DFT results

reaction MoH2Cp2* + H* → MoHCp2* + H2* on Mo(110) / r2SCAN+rVV10//rev-vdW-DF2 (remark: this method puts whole depositions too far uphill; an adsorbate's ring lies on the surface, and has nearly left its metal) / ΔEr (each adsorbed species calculated separately): 0.91 eV
C [#227], Co at a substitutional site, spin state with total moment 2 μB for defect charge -1 and 3 μB for defect charge -2 / hybrid DFT (HSE06) (remark: such barriers missed their lab check, and real ones can be far lower) / classical e⁻ capture barrier (CCD curve crossing, q_initial = -1): 0.35 eV / Marcus barrier for electron capture in charge state -1: 0.34 eV
reaction cyclo[CCCCHCHCH]* → CCHCHCHCC* on Si/Ti-terminated C54-TiSi2(131) (axes a < b < c) / r2SCAN+rVV10//rev-vdW-DF2 (remark: the same calculation in rev-vdW-DF2 missed its lab check) / transition-state energy relative to the adsorbed reactant: 1.26 eV
Si, complex of N at a substitutional site and Se at a substitutional site, charge 0, spin 1/2, about C3v symmetry, nucleus: Si with 3 Si at 2.33 to 2.35 Å and 1 Se at 2.42 Å, with the most spin, mean of 3 alike / hybrid DFT (HSE06) (remark: the cell is far too small for this state; sensitive to the k-mesh; the isotropic part lacks core polarization) / isotropic HFCC of ²⁹Si: -12.2 MHz / A_dip(²⁹Si) (A∥ = A_iso + 2A_dip): -5.94 MHz
AuAl2 [Fm-3m], Mg on Au's site / PBEsol on r2SCAN geometries (remark: not checked against measurements) / dissolution energy of Mg with elemental bulk Mg and Au as reference states: 3.08 eV
clean (111) surface of Cu, reaction SiHMe3 → SiMe3* + H* (dissociative adsorption), surface supercell of 0.88 nm² / RPBE//r2SCAN+rVV10 (remark: r2SCAN+rVV10 missed its lab check on barriers) / Ea (relative to the adsorbed state): 0.52 eV / saddle-point energy relative to the separated reactants: 0.78 eV / reverse barrier: 0.36 eV / overall activation energy, largest rise from any state to a later one: 0.78 eV
O vacancy near the SiO2/Si(001) interface (model 3), 0.4 Å deep in the a-SiO2 layer measured from interface 1, bonded to 2 Si / hybrid DFT (HSE06) (remark: one site in one model; one charge is only metastable; this method missed its lab check) / +1/0 trap level above the valence band edge of amorphous SiO2: 0.91 eV / E_CBM(a-SiO2) − ε(+1/0): 6.57 eV
TaN (tantalum nitride) [#189], Ge interstitial defect / PBEsol on r2SCAN geometries (remark: not checked against measurements; may not be converged with the cell's size; it pushes an atom of N off its site) / E_sol(Ge) vs. bulk Ge: 7.43 eV